Calculated properties

Ba$_{2}$MgIn$_{3}$Ge$_{4}$ (space group No. 115) by r2SCAN meta-GGA -> mean imaginary dielectric constant ε₂ due to interband transitions at wavelengths of 800 to 2500 nm 17
AuSb (space group No. 225) by r2SCAN meta-GGA -> V/N 23.1 A^3/atom
Nb$_{3}$SeI$_{3}$Br$_{4}$ (space group No. 156) by r2SCAN+rVV10 -> calculated band gap E$_{g}$ 0.87 eV
RbCeCoO$_{4}$ (space group No. 11) by r2SCAN+U -> largest spin magnetic moment in an atom-centered sphere 2.69 μB
Y$_{2}$Ni$_{2}$Pt$_{5}$Ga (space group No. 127) by r2SCAN meta-GGA -> n(Ga 4s) per atom summed over filled states 1.2, occupied Ga 4s band center relative to the Fermi level -6.73 eV, n(Ga 4p) per atom summed over filled states 2.3, occupied Ga 4p band center relative to the Fermi level -3.53 eV
Sc$_{8}$P$_{3}$Te$_{4}$S (space group No. 166) by r2SCAN meta-GGA -> n(Sc 3d) per atom summed over filled states 1.9, occupied Sc 3d band center relative to the Fermi level -2.94 eV, n(P 3p) per atom summed over filled states 4.1, occupied P 3p band center relative to the Fermi level -3.61 eV, n(Te 5s) per atom summed over filled states 1.7, occupied Te 5s band center relative to the Fermi level -12.27 eV
Y$_{2}$Ni$_{3}$Ge (space group No. 194) by r2SCAN meta-GGA -> mean imaginary dielectric constant ε₂ due to interband transitions at wavelengths of 800 to 2500 nm 37
WOF$_{3}$ (space group No. 12) by r2SCAN+U+rVV10 shifted to the HSE06 gap -> long-wavelength refractive index 2.94, ε$_{∞}$ 8.64, zero-frequency electronic birefringence Δn(0) 2.362, optical birefringence at 589 nm 0.510, E$_{onset}$ (direct absorption, α = 1/μm) 1.01 eV, calculated onset energy in excess of the band gap E$_{g}$ 0.30 eV
YAl$_{4}$Sn (space group No. 216) by r2SCAN meta-GGA -> N(E$_{F}$) 0.55 per eV per atom
CoSn$_{3}$Te (space group No. 4) by r2SCAN+rVV10 -> shortest Co–Sn distance 2.47 Å, shortest Co–Te distance 2.53 Å
Ti3Ga (space group Pmmn) by r2SCAN meta-GGA -> shear modulus 71.6 GPa, E-modulus 179 GPa, ν 0.25, ρ 5.45 g/cc, B 121 GPa, elastic anisotropy (universal index) 0.20
Fe$_{2}$Pd$_{4}$Pt (space group No. 71) by r2SCAN meta-GGA -> shortest Fe–Pd distance 2.63 Å, shortest Fe–Pt distance 2.65 Å, shortest Pd–Pt distance 2.67 Å